First-principles data

DFT-r2SCAN gives the (110) surface of chalcopyrite CuInS2 (I-42d) an E_vac − E_VBM of 5.19 eV. In experiments on CuInS2 (I-42d), the ionisation energy is 5.05 eV. DFT-r2SCAN predicts that CdZn₄Se₅(100) surface (I4̄m2) has an E_vac − E_VBM of 5.89 eV. r²SCAN+rVV10 predicts that Cs₄CaF₆(112̄0) surface (R3̄c) has an E_vac − E_VBM of 6.20 eV. DFT-r2SCAN gives the (11-2) surface of CsYW2O8 (C2/c) an E_vac − E_VBM of 6.73 eV. r²SCAN+rVV10 predicts that the (100) surface of rock-salt MgS (Fm-3m) has an E_vac − E_VBM of 5.72 eV. r²SCAN+rVV10 predicts that Ba₅Y₈Zn₄O₂₁(110) surface (I4/m) has an E_vac − E_VBM of 4.09 eV. DFT-r2SCAN gives the (100) surface of BaCaTi2O6 (Amm2) an E_vac − E_VBM of 4.58 eV. r²SCAN+rVV10 gives the (10-14) surface of Pb2SeS (R-3m) an E_vac − E_VBM of 4.52 eV. DFT-r2SCAN predicts that AuInO₂(011̄2) surface (R3̄m) has an E_vac − E_VBM of 5.20 eV. r²SCAN+rVV10 predicts that orthorhombic dicalcium germanide(001) surface has an E_vac − E_VBM of 2.72 eV. r²SCAN+U gives brannerite-type cobalt metavanadate(201) surface an E_vac − E_VBM of 8.03 eV. r²SCAN+rVV10 predicts that CrSiSe₃(0001) surface (R3̄) has an E_vac − E_VBM of 6.03 eV. r²SCAN+rVV10 gives KLuGe₂O₆(111̄) surface (C2/c) an E_vac − E_VBM of 5.78 eV. r²SCAN+rVV10 gives Cu₂SiS₃(100) surface (Cmc2₁) an E_vac − E_VBM of 5.29 eV. r²SCAN+rVV10 gives CaYBiSe₄(001) surface (Pnma) an E_vac − E_VBM of 5.79 eV. DFT-r2SCAN gives mullite-type YMn₂O₅(100) surface an E_vac − E_VBM of 5.12 eV. DFT-r2SCAN predicts that Ba₂ZnMoO₆(110) surface (Fm3̄m) has an E_vac − E_VBM of 5.64 eV. DFT-r2SCAN gives Sr₅Si₂N₆(111̄) surface (C2/c) an E_vac − E_VBM of 2.06 eV. DFT-r2SCAN predicts that the (111) surface of Sr2Fe2O5 (Fmmm) has an E_vac − E_VBM of 3.65 eV. DFT-r2SCAN gives the (100) surface of HfTiSi4O12 (C2) an E_vac − E_VBM of 8.43 eV. DFT-r2SCAN gives Sr₄Al₆O₁₂Se(110) surface (I4̄3m) an E_vac − E_VBM of 4.39 eV. DFT-r2SCAN gives SrGeSe₂(010) surface (P2₁/c) an E_vac − E_VBM of 4.41 eV. DFT-r2SCAN gives Na₃Ca₂TaO₆(103) surface (Fddd) an E_vac − E_VBM of 4.43 eV. DFT-r2SCAN gives Ba₄ZrN₄(101) surface (P1̄) an E_vac − E_VBM of 1.43 eV. DFT-r2SCAN predicts that the (210) surface of Gd2ZrO5 (Pnma) has an E_vac − E_VBM of 6.11 eV. DFT-r2SCAN gives a (100)-oriented surface of ThGeO₄ (thorium germanate) (I4₁/amd) an E_vac − E_VBM of 7.29 eV. DFT-r2SCAN gives a (213̄1)-oriented surface of Cd₂SiO₄ (cadmium orthosilicate) (R3̄) an E_vac − E_VBM of 5.97 eV. DFT-r2SCAN gives Y₃WO₇(011) surface (C222₁) an E_vac − E_VBM of 3.08 eV. DFT-r2SCAN predicts that NaTa₃O₈(011) surface (Ibam) has an E_vac − E_VBM of 7.09 eV. DFT-r2SCAN gives the (100) surface of Cu2CdGeTe2S2 (C2) an E_vac − E_VBM of 4.89 eV. DFT-r2SCAN predicts that Ba₂Si₅N₈(100) surface (Pmn2₁) has an E_vac − E_VBM of 5.03 eV. DFT-r2SCAN gives a (010)-oriented surface of K(HF)(H₂PO₄) (P2₁/c) an E_vac − E_VBM of 7.80 eV.